r2SCAN gives an O atom (bonded to 1 In, 1 Ga and 1 Zn; 2.85 Å from the defect) at an O vacancy holding two H (charge +2; as one H on metal and a hydroxyl; the missing O was bonded to 2 Ga and 1 Zn; nearest metals Ga at 1.7 Å, Ga at 1.9 Å, In at 4.0 Å, Ga at 4.0 Å and Zn at 4.2 Å) in low-density amorphous InGaZnO₄ (5.24 g/cm³) (remark: such values missed their lab check; a learned potential made the glass) a C_Q(¹⁷O) of 5.24 MHz and a η_Q of 0.55.